Computed values

HSE06 run on Si on Ga's site near the interface of amorphous Al2O3 on amorphous InGaZnO4, 0.3 Å into the amorphous InGaZnO4 from interface 2, at a site bonded to 5 O (remark: one site in one model; involves a charge at which the stack's own anions bond to each other; not converged with the cell's size; an unsure charge correction; this method missed its lab check) finished: effective electron correlation energy, U_eff, of the defect in charge state +2 = -0.51 eV
r2SCAN+rVV10 run on α-cristobalite SiO2(101) with 4.9 single silanols per nm², etch step (*O)3SiCl + H2O(g) → (*O)2SiCl(OH) + *OH (H2O breaking the Si-O back bond), 1.63 nm² cell (remark: not checked against measurements) finished: E_ads of the reactant (negative if bound) = -0.76 eV
r2SCAN + T-matrix and Boltzmann transport run on bixbyite In2O3 (Ia-3), Ir on In's site, S6-symmetric In site, charge +1, 1 unpaired electron, no free-carrier scattering (remark: this method missed its lab check on dopants that give free carriers; the defect's scattering is probably a little low; leaves out scattering by the defect's spin or reorientation) finished: lattice heat conductivity for 1 × 10¹⁷ defects per cubic centimetre at 300 K = 13.4 W m-1 K-1, lattice thermal conductivity at 300 K for a defect concentration of 1 × 10¹⁸ cm⁻³ = 13.4 W m-1 K-1, phonon thermal conductivity at 300 K and a defect density of 1 × 10¹⁹ cm⁻³ = 13.3 W m-1 K-1, lattice thermal conductivity κ_L (300 K, 1e20 defects/cm³) = 12.7 W m-1 K-1, phononic thermal conductivity at 300 K with 1 × 10²¹ defects per cubic centimetre = 9.34 W m-1 K-1
PBEsol on r2SCAN+rVV10 geometries run on a free-standing (-111) film of 6 cation layers cut from monoclinic (P21/c) Hf0.5Zr0.5O2, Hf and Zr in alternate planes, bare, doped with 1 Ta for Hf and 1 N for O per 44 Å² cell, dopants in the second cation layer (remark: the same calculation in r2SCAN+rVV10 missed its lab check) finished: segregation energy from the film center, negative if favorable = -0.184 eV per Ta
HISS run on monoclinic ZrO2 (P21/c), Mg on Zr's site, net spin 1 μB at charge -1 and 0 μB at charge -2 (remark: one charge is never the lowest (negative U); such values missed their lab check) finished: relaxation energy in charge state -1, from the equilibrium geometry of charge state -2 = 1.51 eV, Huang–Rhys factor in charge state -1, starting from the geometry of charge state -2 = 35, energy of the effective phonon mode at charge -1, 1D configuration coordinate for the -1/-2 transition = 39 meV, relaxation energy in charge state -2, from the equilibrium geometry of charge state -1 = 1.58 eV, Huang–Rhys factor in charge state -2, starting from the geometry of charge state -1 = 34, energy of the effective phonon mode at charge -2, 1D configuration coordinate for the -1/-2 transition = 43 meV
PBE0-D3(BJ)/SMD//B3LYP-D4 run on Si(OH)2F-GeH3 + HO2⁻ reaction in aqueous solution (Si–Ge bond oxidation, SiGe cluster model), stepwise oxidation mechanism, 3 additional explicit waters, etchant concentration 1 mol/L (remark: this method missed its lab check; the vibrations don't confirm a saddle; ωB97M-V's barriers for Ge and SiGe are far above those from measured etch rates) finished: overall free-energy barrier ΔG‡ (25 °C, largest climb from the reactants or any earlier minimum) = 35.5 kJ/mol, log10 of the pseudo-first-order Eyring rate constant per bond in s⁻¹ at 25 °C and 1 mol/L etchant = 6.6
r2SCAN+rVV10 run on clean Cu(111), band of the umbrella of CH3 bonded to N (mixed with the antisymmetric deformation of CH3 bonded to Si; 2 modes per cell) at the reacting site after the step SiMe3(NMe2) → SiMe3* + NMe2*, A_cell = 0.9 nm² (remark: not checked against measurements; the product may have lower forms) finished: out-of-plane IR intensity per cell = 0.6 km/mol
rev-vdW-DF2 run on the transition state for diffusion of O into the Pt(111) surface, the most weakly bound atom of an adsorbed layer of 14.8 O atoms/nm² (7 per cell), with the others left on the surface, between its most stable site on the surface and that up to 2.15 Å deep (remark: the saddle leads to a state with a displaced host atom) finished: O height above the topmost atoms of the clean surface = 0.14 Å, O–Pt NN distance = 1.98 Å, distance from O to its nearest O neighbor in the adlayer = 2.45 Å, net Bader charge of O = -0.74 e
HSE06 ΔSCF on r2SCAN+rVV10 geometries run on H-terminated 4H-SiC(0001) (one H per surface Si), surface Si atom (bonded to 3 C, and to F of the adsorbate; level with the adsorbate-free surface's top heavy atom; one of 2 alike) beside reacted ClF3 (split into ClF (with no bond to the surface) and 2 × F (on Si)), at a coverage of 1.02/nm² (remark: other products may be lower) finished: Si 2p3/2 core-level binding energy (CLBE, from the surface's pre-adsorption vacuum level, aligned to one measured peak) = 106.29 eV, ΔE_B(Si 2p3/2) relative to the substrate line = 0.65 eV
r2SCAN+rVV10 run on H-covered GaN(000-1) surface, neutral Ge atom on Ga's site, 3/4 ML H, 1.05 nm² supercell (remark: this method missed its lab check; its electronic state is in doubt; the polar slab has an unscreened field) finished: segregation energy from the sixth atomic layer to the second atomic layer, negative if favourable = -0.04 eV
PBE0-D3(BJ)//ωB97X-D3(BJ) run on gas-phase dissociation Ti(OMe)4(SMe2) → Ti(OMe)4 + Me2S (remark: not checked against measurements) finished: energy required to break the bond at T = 0 K = 0.31 eV
PBEsol on rescaled r2SCAN geometries run on Ir (Fm-3m), interstitial carbon paired with off-centre substitutional fluorine on the iridium site, 108-site cell, pair separation 4.77 Å, no common host neighbours, C with 6 and F with 3 Ir neighbours (remark: not checked against measurements; may include binding to the vacancy beside F; the interaction reaches far, so further shells and periodic images may matter) finished: E_bind (> 0 attractive, < 0 repulsive) = 0.118 eV
optB88-vdW//rev-vdW-DF2 run on SiH3N(CH3)2 adsorbed on Ni/Si-terminated NiSi(111) precovered with 1.9 (EtCp) per nm², 1.54 nm² cell (remark: the same calculation in rev-vdW-DF2 missed its lab check on clean surfaces) finished: ΔE_ads (negative for stable adsorption) = -0.86 eV
one-shot HSE06 on r2SCAN+rVV10 orbitals and geometries run on unsupported (111) nanosheet comprising 6 cationic layers of m-ZrO2 (P21/c), 2 substitutional Al (Zr site, central layers) and 1 V_O per 49 Å² supercell, clean slab (remark: not checked against measurements) finished: dissolution energy of α-Al₂O₃ in the host, with monoclinic ZrO2 expelled = 1.483 eV per Al
HSE06 run on theta-Al2O3 (C2/m), N–Hf defect pair (N_O–Hf_Al), charge -1, spin 1/2, on the Al site with 6 O at a mean 1.93 Å and the O site with 4 Al at a mean 1.93 Å, about Cs symmetry, nucleus: Hf with 1 N at 2.02 Å and 5 O at 2.04 to 2.29 Å, part of the defect and with the most spin finished: N↑ − N↓ in the atom's Voronoi cell = 0.367 electrons, s-projected spin magnetization within the atom's PAW sphere = 0.007 electrons, atomic p spin population ρ_p (PAW sphere) = 0.006 electrons, d-orbital spin population in the atom's PAW sphere = 0.271 electrons
r2SCAN+rVV10 run on superlattice of alternating (111) layers of rock-salt MgO and CaO, R-3m phase, 2/2 cation-layer periodicity, no external stress (remark: not checked against measurements) finished: theoretical band gap E_g = 4.48 eV
HSE06 ΔSCF on r2SCAN+rVV10 geometries run on β-Si3N4 (0001) surface without adsorbates, B atom (in B2H5; bonded to 3 H and B, and to N of the surface; B-B 1.85 Å, B-surface N 1.54 Å) of reacted B2H6 (split into B2H5 (on N and Si) and H (on Si)), at a coverage of 0.67/nm² (remark: not checked against measurements; the surface is metastable, as it has a lower form; other products may be lower) finished: B 1s core-level shift (CLS) from the line of B with bonds to 4 H and to B in gas-phase B2H6 = -0.15 eV
HSE06 (partly with r2SCAN force constants) + T-matrix and Boltzmann transport run on wurtzite AlN (P63mc), Ti on Al's site, neutral, 1 unpaired electron, 1e20 defects/cm³, 300 K, relaxation-time approximation (remark: the same calculation in r2SCAN missed its lab check; leaves out scattering by the defect's spin or reorientation) finished: frequency at which the cumulative κ_L reaches 50% of its total = 4.1 THz, phonon mean free path Λ corresponding to a normalized cumulative thermal conductivity of 50% = 130 nm
LDA run on rock salt ZnO with Na on 8.33% of the cation sites and Al on 8.33% of the cation sites, stress-free, one quasi-random Zn40Na4Al4O48 cell (remark: not checked against measurements) finished: lattice parameter a = 4.210 Å
HSE06 run on monoclinic HfO2, Ti–S defect pair (Ti_Hf–S_O), charge +1, spin 1/2, on the O site with 3 Hf at a mean 2.08 Å, about C1 symmetry, nucleus: O with 3 Hf at 2.12 to 2.24 Å and 1 Ti at 2.45 Å, 2.72 Å from the atom with the most spin (remark: this charge is never the stable one) finished: atomic p spin population ρ_p (PAW sphere) = 0.021 electrons
B3LYP-D4/C-PCM run on reaction intermediate for cleavage of the Al–N bond in AlCl2(H2O)-NH2 (AlN cluster model) by HCl in aqueous solution, 3 further explicit waters, etchant at 1 mol/L, its parts already together, a path on which the metal first binds the new group; at this point: with the bond whole and a new group other than water on the metal finished: r(Al–N_leaving) = 2.007 Å
HSE06 (partly with r2SCAN force constants) + T-matrix and Boltzmann transport run on zinc-blende GaP (F-43m), interstitial As (As_i), q = -1, without phonon-carrier scattering (remark: the same calculation in r2SCAN missed its lab check on dopants that give free carriers; the defect's scattering is probably a little low; from a small supercell, whose images affect the defect strongly) finished: lattice heat conductivity for 1 × 10¹⁷ defects per cubic centimetre at 300 K = 111 W m-1 K-1, lattice thermal conductivity at 300 K for a defect concentration of 1 × 10¹⁸ cm⁻³ = 93.7 W m-1 K-1, phonon thermal conductivity at 300 K and a defect density of 1 × 10¹⁹ cm⁻³ = 56.2 W m-1 K-1, lattice thermal conductivity κ_L (300 K, 1e20 defects/cm³) = 25.1 W m-1 K-1
r2SCAN run on amorphous In-Ga oxide (In:Ga = 1:2), O atom (neighbours Ga at 1.75 Å (which has 3 O), In at 2.15 Å (5 O), In at 2.26 Å (7 O); 2.79 Å from the defect) at an O vacancy (charge +2; the missing O was bonded to 2 Ga; nearest metals Ga at 2.2 Å, Ga at 2.7 Å, Ga at 2.9 Å, In at 3.4 Å and In at 3.5 Å) (remark: such values missed their lab check; a learned potential made the glass) finished: ¹⁷O quadrupole coupling constant (C_Q) = 6.84 MHz, η (EFG) = 0.56
r2SCAN+rVV10 run on AlGaSeTe2 monolayer (α-In2Se3 type, Te-Al-Se-Ga-Te bottom to top), the polar form is the one with its fourfold metal below, in a form with both metals fourfold, on its own relaxed lattice (remark: not checked against measurements; the gap closes away from the polar form, so it's sensitive to the k-mesh; the polar form is unstable) finished: ΔE_tot w.r.t. the polar polymorph = -181.72 meV per 5-atom cell
LAK on r2SCAN geometries run on amorphous In-Ga oxide (In:Ga = 2:1), H atom (neighbours Ga at 1.60 Å (which has 3 O), Ga at 2.05 Å (4 O); nearest O at 2.52 and 2.68 Å) at an O vacancy holding one H (charge 0; as H on metal; the missing O was bonded to 2 In and 2 Ga; nearest metals Ga at 1.9 Å, Ga at 2.1 Å, In at 2.2 Å, In at 2.6 Å and Ga at 3.4 Å) (remark: not checked against measurements; a learned potential made the glass; the structure isn't a minimum in HSE06; it may ionize in a larger cell; this form is never the stable one in HSE06) finished: one-third of the trace of the ¹H hyperfine tensor = 25.3 MHz, smallest-magnitude principal value of the ¹H hyperfine tensor = 17.7 MHz, principal ¹H hyperfine coupling constant of intermediate magnitude = 18.7 MHz, A_max(¹H) (hyperfine principal value of largest magnitude) = 39.5 MHz
PBEsol on r2SCAN geometries run on RuSi (Pm-3m), vacancy-assisted Ir migration, occupying the Si lattice site, associated with a missing Si atom (remark: not checked against measurements; an upper bound; activation energies built on it missed their lab check) finished: activation energy for migration in three dimensions = 1.83 eV, highest saddle-point energy for solute jumps, relative to the most stable solute–vacancy pair = 1.64 eV
HSE06 on r2SCAN geometries run on amorphous phase of In-Ga-Zn-O with 1:2:1 cation stoichiometry, O atom (bonded to 2 Ga and 1 Zn; to 2 Ga and 2 Zn without the defect; 2.82 Å from the defect) at an O vacancy (charge +2; the missing O was bonded to 2 Ga and 1 Zn; nearest metals Ga at 2.5 Å, Zn at 2.7 Å, Ga at 2.7 Å, Ga at 2.9 Å and Ga at 3.1 Å) (remark: such values missed their lab check; a learned potential made the glass) finished: ¹⁷O quadrupole coupling constant (C_Q) = 2.13 MHz
PW6B95-D3(BJ)//ωB97X-D3(BJ) (ωB97X-V for some structures) run on gas-phase oxidative-addition pathway from RuCl4 + HI to RuHCl4I (remark: the same calculation in ωB97M-V missed its lab check on transition metals' reaction enthalpies; a ground state's spin is unsure; spin-contaminated; a species has a lower, rearranged form) finished: H(products) − H(reactants) at 298 K = 88.3 kJ/mol
RPBE on r2SCAN+rVV10 geometries run on a shorted capacitor of polar (Pca21) Hf0.5Zr0.5O2 (001) between Ti-ended TiN(111) electrodes, 8 cation planes thick, ordered alloy, rock-salt TiN strained to fit the film, abrupt single-domain model, polarization counted from cubic fluorite, with Nb in place of all the outermost cations and 1/2 O added for each outermost cation at its top interface (remark: not checked against measurements) finished: ferroelectric modulation of the two-interface mean electron barrier (P↑ minus P↓) = 0.15 eV, E_up − E_down per unit area = -0.42 J m-2
r2SCAN ΔSCF on r2SCAN+rVV10 geometries run on bare TiN(100), N atom (in C4H10N; bonded to 2 C, and to Ti of the surface) of the adsorbed product of the step Ta(NtBu)(NEt2)3 → Ta(NtBu)(NEt2)2* + NEt2*, coverage 0.86 per nm² (remark: not checked against measurements; the product may have lower forms) finished: initial-state part of the N 1s shift (relative to N bonded to 2 C and Ta in gaseous Ta(NtBu)(NEt2)3, after adding the adsorbate-free surface's work function) = -0.41 eV
r2SCAN run on oxygen vacancy near the a-SiO2/β-Ga2O3(010) interface, 0.8 Å into the β-Ga2O3 from interface 1, at a site bonded to 2 Ga + 1 Si, Fermi level at the VBM of β-Ga2O3, against O2 molecules (remark: one site in one model; includes a wider rearrangement of the stack; not checked against measurements) finished: formation energy of the +2 charge state = 1.17 eV
r2SCAN+rVV10//rev-vdW-DF2 run on reaction Zr(N(CH3)2)4(g) + 3/2 [Al(N(CH3)2)3]2(g) → ZrAl3(s) + 13 CH3NCH2(g) + 13/2 H2(g) (remark: this method missed its lab check, putting depositions too far uphill) finished: electronic energy change of the reaction, ΔE = 22.48 eV, free energy of reaction, ΔG_r, at 200 °C and a partial pressure of 1 bar for each gas = 7.88 eV, free energy of reaction, ΔG_r, at 300 °C and a partial pressure of 1 bar for each gas = 5.33 eV, free energy of reaction, ΔG_r, at 400 °C and a partial pressure of 1 bar for each gas = 2.77 eV